DFT results

crystal & case & functional & remark & Bader charge of the reacting Hf atom at the transition state [e] & Bader charge of the reacting H atom at the transition state [e] \\
\hline
amorphous HfO$_{2}$ surface bearing 6.7 OH groups per nm² & reaction iPrOH → OiPr* + H* (by O-H scission; iPrOH = isopropanol), 1.19 nm² supercell & r2SCAN+rVV10 & one patch of a glass that a learned potential made & 2.74 & 0.62 \\